Within PBE0, SrDy₂O₄ [#62] (remark: 4f moments left out) is found to have a net magnetic moment of 0.00 μB/atom.